[r²SCAN] tetragonal scheelite BiVO4(114) (No. 88) (remark: perhaps lowered by a distortion): γ_surf = 0.49 J m-2
[r²SCAN] Cr3O5 (Cmcm), (011) surface: γ_surf = 1.27 J m-2
[r²SCAN] Ti4Mo3Co (R-3m), (11-23) surface: γ_surf = 2.50 J m-2
[r²SCAN] Ag2UW2O10 (Pnma), (001) surface: γ_surf = 0.39 J m-2
[r2SCAN+rVV10] tin telluride Sn7Te8 (No. 123), (001) slab: γ_surf = 0.34 J m-2
[r²SCAN] titanium beryllium silicide TiBeSi (No. 62), (301) slab: γ_surf = 2.33 J m-2
[r²SCAN] Y-Cu-In-Sn compound Y2Cu8InSn (No. 115), (110) slab: γ_surf = 1.34 J m-2
[r²SCAN] Ba3Sr6Mg6Cu6As4P8(112) (No. 12): γ_surf = 0.79 J m-2
[r²SCAN] lutetium yttrium nitride Lu3YN4 (No. 194), (0001) slab: γ_surf = 1.09 J m-2
[r²SCAN] orthorhombic perovskite CaZrO3(112): γ_surf = 1.37 J m-2
[PBEsol] cadmium zinc beryllium telluride Cd2ZnBeTe4 (No. 7), (100) slab: γ_surf = 0.28 J m-2
[r²SCAN] MgNi2O3 (Immm), (010) surface: γ_surf = 1.14 J m-2
[r²SCAN] W-Ru compound WRu3 (No. 194), (10-13) slab: γ_surf = 2.93 J m-2
[r²SCAN] Ag3SnGe4P6(101) (No. 121) (remark: may be polar): γ_surf = 0.88 J m-2
[r2SCAN+rVV10] trigonal Te (P3121), (20-21) surface: γ_surf = 0.35 J m-2
[r2SCAN+rVV10] KB4N4(0001) (No. 166) (remark: perhaps lowered by a distortion): γ_surf = 0.18 J m-2
[r²SCAN] Ge2SiN4(10-1) (No. 11) (remark: may be polar): γ_surf = 2.10 J m-2